DFT results

| crystal | case | theory | F–Cd nearest-neighbour bond length for charge +1 [angstrom] | F displacement from the ideal lattice site, charge state +1 [angstrom] |
|---|---|---|---|---|
| wurtzite CdSe | substitutional F on the Se site | DD-RSH-CAM | 2.35 | 0.56 |